Calculated properties

At the HISS level, Bi_{Nb} in Heusler NbRu₂Al (25% Bi-doped) shows a density of states within about 0.4 eV of the Fermi level of 0.024 states/eV per atom. According to TASK, the chalcopyrite Ga₂AsSb(110) surface (8.4 Å thick film) has an ionization energy of 4.92 eV. At the PBEsol+DMFT level, Sn substituting for Si in Fe5Si (P-3m1) (1 in 6) shows a largest lasting moment of a d shell in the paramagnet of 2.224 μB and a largest instantaneous moment of a d shell of 2.542 μB. According to r2SCAN, yttrium nickel oxide (Y₂Ni₂O₇) (Fd3̄m) has a lattice constant a of 9.807 Å. According to LDA, a (100)-oriented surface of strontium antimonide (Sr₂Sb) (I4/mmm) (9.9 Å thick film) has a work function of 2.58 eV. At the HSE06 level, Pd_{Pt} (site 1 of 3) in Zr-Pt compound Zr₃Pt₄ (R3̄) (site fraction 1/16) (remark: doubtful: it includes the strain energy of another functional's geometry) shows a substitution energy of 0.44 eV. According to r²SCAN-L, Mg_{P}⁰ in strontium magnesium palladium phosphide (SrMgPd₅P₂) (P4/mmm) (cell size N_atoms = 36) has a density of states within about 0.4 eV of the Fermi level of 0.355 states/eV per atom. According to TASK, Hg2OS (I-42d) has a calculated band gap of 0.00 eV. According to r2SCAN, V_{Se}⁰ in NpAsSe (P4/nmm) (supercell size: 24 atoms, reference: pure elements) (remark: doubtful: it includes the strain energy of another functional's geometry) has a formation energy of 3.61 eV. According to r²SCAN+D3(BJ), Sn₃S₄Se₂ (P3m1) has a lattice constant a of 3.715 Å and a lattice constant c of 18.13 Å. At the r²SCANh level, Rb₄HClBr₂ (P2/m) shows a calculated band gap of 4.55 eV. At the PET-OMat-S (machine-learned potential) level, CsRbH₂Cl₄ (I422) shows a volume of 30.0 Å³ per atom. At the r2SCAN level, As substituting for P (site 1 of 8) in Ga3Al3B2P8 (R3m) (1 in 24) shows a lattice constant a of 3.717 Å, a lattice constant c of 73.50 Å, a mean distance from the doped site to its nearest neighbour of 2.041 Å and a change in volume per atom of 0.454 %. At the MS-B86bl level, potassium lanthanum rhenium nitride (K₂LaReN₄) (I4̄) shows an electron effective mass of 0.99 electron masses. At the HSE06 level, a (100)-oriented surface of Ta-Co-Al compound TaCo₄Al₃ (I4/mmm) (8.2 Å thick film) shows a calculated band gap of 0.00 eV. According to PET-MAD-S 1.6 (machine-learned potential), Na₂CdSiSe₄ (I4̄2m) (remark: without LO-TO splitting) has a highest zone-center phonon of 404 cm⁻¹. According to HSE06, Au_{Ni} (site 2 of 2) in Pt-Ni-Cu compound Pt₂Ni₃Cu₅ (P6̄m2) (16.7% Au-doped) has a density of states within about 0.4 eV of the Fermi level of 0.287 states/eV per atom and a largest spin moment on one atom of 1.248 μB. At the HSE06 level, Ta_{Sn} in stannite-type Cu₂CdSnSe₄ (site fraction 1/4) (remark: doubtful) shows a net spin moment of the cell of 0.000 μB and a largest spin moment on one atom of 0.000 μB. According to PBEsol+SOC, ZrCoSi3 (Cmmm) has a density of states within about 0.2 eV of the Fermi level of 0.315 states/eV per atom. According to r2SCAN, the Mg-Rh-Cu compound Mg₃RhCu₂ (P4/mmm) has a formation energy of -0.22 eV per atom. At the MVS level, indium gold bismuth antimonide (In₃Au₆BiSb₂) (Cm) shows a density of states within about 0.4 eV of the Fermi level of 0.344 states/eV per atom. At the HSE06 level, BeAg₂GeSe₄ (I4̄) shows a lattice constant a of 5.940 Å and a lattice constant c of 10.48 Å. According to MS-PBEl, Al₂SiS (I4̄2d) has an electron effective mass of 0.35 electron masses. At the r2SCAN level, Hf_{Zr} in Zr-Rh-Ag compound Zr₂Rh₂Ag (P4/mbm) (site fraction 1/12) shows a density of states within about 0.4 eV of the Fermi level of 0.630 states/eV per atom.